tetragonal ScPt₅P (P4/mmm); DFT (PBEsol) (remark: without LO-TO splitting); highest phonon wavenumber at q = 0 (without LO–TO splitting) 354 cm^-1